Q: What does r2SCAN give for ReB3 (space group P63/mmc)?
A: The density is 10.99 g/cm³, the energy above competing phases is 331 meV/atom, the cohesive energy is 6.48 eV/atom and the states at Fermi level is 0.15 per eV per atom.

Q: What does r2SCAN give for Pd5CuBe3 (space group I4mm)?
A: The density is 9.58 g/cm³, the energy above competing phases is 3 meV/atom, the cohesive energy is 4.46 eV/atom and the states at Fermi level is 0.24 per eV per atom.

Task: estimate the r2SCAN result for orthorhombic ZnSnN2 (space group Pna21).
Answer: density 6.54 g/cm³, energy above competing phases -71 meV/atom and cohesive energy 3.67 eV/atom

Task: estimate the r2SCAN+rVV10 result for OsW2Te4 (space group C2/m).
Answer: density 11.57 g/cm³, energy above competing phases 414 meV/atom, cohesive energy 4.77 eV/atom and states at Fermi level 0.36 per eV per atom

Q: What does r2SCAN give for Ta2O3F3 (space group Pmna)?
A: The density is 6.24 g/cm³, the cohesive energy is 6.61 eV/atom and the states at Fermi level is 0.209 per eV per atom.

Q: What does r2SCAN give for Na3MgAs (space group P-3m1)?
A: The density is 2.15 g/cm³, the energy above competing phases is 142 meV/atom, the cohesive energy is 1.90 eV/atom and the states at Fermi level is 0.15 per eV per atom.

Task: estimate the r2SCAN result for ScSbO4 (space group P21212).
Answer: density 5.51 g/cm³, energy above competing phases 20 meV/atom and cohesive energy 5.53 eV/atom

Q: What does r2SCAN give for Ti6MnFe14Si7 (space group R-3)?
A: The density is 6.98 g/cm³, the energy above competing phases is 88 meV/atom, the cohesive energy is 5.02 eV/atom and the states at Fermi level is 0.22 per eV per atom.

Q: What does r2SCAN give for TlSe-type In0.5Ga0.5Te (space group I4/mcm)?
A: The density is 5.90 g/cm³ and the cohesive energy is 2.80 eV/atom.

Task: estimate the r2SCAN result for Ta2V3Si (space group P63/mmc).
Answer: density 10.32 g/cm³, energy above competing phases 36 meV/atom, cohesive energy 6.14 eV/atom and states at Fermi level 0.90 per eV per atom

Q: What does r2SCAN give for Nb3O (space group R-3c)?
A: The density is 8.22 g/cm³, the energy above competing phases is 142 meV/atom, the cohesive energy is 6.50 eV/atom and the states at Fermi level is 0.62 per eV per atom.

Task: estimate the r2SCAN result for SrTm5MgS8 (space group Immm).
Answer: density 6.15 g/cm³, energy above competing phases 50 meV/atom and states at Fermi level 0.21 per eV per atom

Q: What does r2SCAN give for M-SmTaO4?
A: The density is 8.50 g/cm³ and the energy above competing phases is -65 meV/atom.
In the lab, SmTaO4 (C2/c) shows a density of 8.55 g/cm³ (X-ray diffraction).

Q: What does PBEsol give for CaAu2Si2 (space group I4/mmm)?
A: The density is 8.78 g/cm³ and the states at Fermi level is 0.27 per eV per atom.

Task: estimate the r2SCAN result for Rb3Ca2W2O8(AsO4) (space group C2/c).
Answer: density 4.58 g/cm³, energy above competing phases 13 meV/atom and cohesive energy 5.44 eV/atom

Q: What does r2SCAN+rVV10 give for Mn2ZnAl6Sb6Te3 (space group R3)?
A: The density is 4.55 g/cm³ and the cohesive energy is 3.39 eV/atom.